Calculated properties

When the reactant complex of the gas-phase ligand exchange SiH(N(CH3)2)3 + AlCl3 → SiCl(N(CH3)2)3 + AlHCl2 (singlet state) is calculated with ωB97X-D3(BJ), the entropy change from the isolated reactants at 298 K and 1 bar is -194.8 J/(mol K), the N···Al separation in the additional bonding contact between the reactants is 1.97 angstrom, the N-Al MBO (additional reactant–reactant bond) is 0.64 and the total Hirshfeld charge of the reactant 1 fragment is 0.33 e.
We ran PBE0-D3(BJ)/SMD//B3LYP-D4 on the aqueous cleavage of the Si-N bond of SiF3-N(SiH3)2 (a cluster model of silicon nitride) by HF2⁻ (no further explicit waters, etchant at 1 mol/L, associative path) (remark: this method missed its lab check; no saddle was found, so a constrained structure stands in for it; in ωB97M-V/SMD it lies below a neighboring minimum, so is no barrier from that side; with so few waters the separated reactants lie too high, so the etchant seems too reactive) and found that its free energy of the Si–F bond-forming transition state TS1 relative to the isolated reactants at 25 °C is 29.0 kJ/mol.
When a Ga atom (bonded to 5 O; 3.75 Å from the defect) at interstitial H (charge -1; as a hydroxyl; nearest metals Ga at 2.2 Å, Ga at 2.4 Å, In at 2.7 Å, In at 3.0 Å and Ga at 3.2 Å) in a-InGaO (In:Ga = 1:5) is calculated with r2SCAN meta-GGA (remark: such values missed their lab check; a learned potential made the glass; metals trap two of the electrons, and in HSE06 such forms are almost never as stable as charge +1; includes a lasting rearrangement of the glass), the ⁷¹Ga quadrupole coupling constant (C_Q) is 17.6 MHz and the ηQ is 0.24.
When the band of the Si-O stretch of OH bonded to Si (mixed with the motion of the slab's own bonds; the lower in wavenumber of 2 such; 7 modes per cell) at the reacting site before the step O-H* + HfCl4 → O-HfCl3* + HCl on Si(111), with one OH on each top Si atom (1.2 nm² cell) is calculated with rev-vdW-DF2 (remark: an idealized termination), the mean bond length ⟨r⟩ of the stretching bonds is 1.688 angstrom.
When a Ga atom (bonded to 4 O; 3.22 Å from the defect) at interstitial H (charge -1; as H on metal; nearest metals Ga at 1.6 Å, Zn at 2.1 Å, In at 2.8 Å, Zn at 3.0 Å and Zn at 3.2 Å) in amorphous phase of In-Ga-Zn-O with 1:2:1 cation stoichiometry is calculated with HSE06 on r2SCAN geometries (remark: such values missed their lab check; a learned potential made the glass; usually not the lowest form at this charge), the ⁷¹Ga quadrupole coupling constant (C_Q) is -23.1 MHz.
When N on S's site next to a vacancy of S in zinc-blende ZnS (space group F-43m) (in the lowest form on its migration path) is calculated with HSE06 hybrid DFT (remark: not checked against measurements), the relaxation volume for q = +1, EF at the VBM is -1.7 Å^3 and the Ω_rel for q = +1 with EF at the conduction-band minimum is 8.4 Å^3.
We ran rev-vdW-DF2 on chd(ads) → cyclo[CH₂CHCHCHCHCH](ads) + H(ads) on (CH₃)₃CN-precovered Mo(110) (2.9 (CH₃)₃CN per nm²) (1.75 nm² cell, chd: 1,3-cyclohexadiene) and found that its transition-state C–H bond length for the bond being broken is 1.49 angstrom, its abs(ν_imag) at the TS, rigid slab is 878 cm-1, its net charge on the adsorbate at the saddle point (Bader partitioning) is -1.24 e and its ZPE difference between transition state and initial state is -0.14 eV.
We ran HSE06 hybrid DFT on Rh at the Zn position in ZnO (zinc oxide) (charge +1, spin 1, about C3v symmetry, nucleus: Zn with 4 O at 1.96 to 1.97 Å, 3.34 Å from the atom with the most spin, mean of 6 alike) (remark: the isotropic part lacks core polarization) and found that its a_iso(⁶⁷Zn) is 0.92 MHz and its axial hyperfine parameter b(⁶⁷Zn) (where A∥ = a + 2b) is -0.40 MHz.